crystal, space group, theory, remark, energy of mixing from Ni2Cu2Al3 and Ni2Cu2In3 in the I4mm structure [meV/atom]
Ni2Cu2Al2In, "Amm2, no. 38", r²SCAN+rVV10, doubtful: it includes the strain energy of another functional's geometry, 45.75